Calculated properties

HSE06 on r2SCAN geometries run on amorphous InGaZnO4 of low density (5.24 g/cm³), O atom (bonded to 1 In and 2 Ga; 3.73 Å from the defect) at an O vacancy (charge 0; the missing O was bonded to 1 In, 1 Ga and 2 Zn; nearest metals Ga at 1.5 Å, In at 1.9 Å, Zn at 2.4 Å, Zn at 2.5 Å and Zn at 3.6 Å) (remark: such values missed their lab check; a learned potential made the glass) finished: ¹⁷O C_Q = 3.48 MHz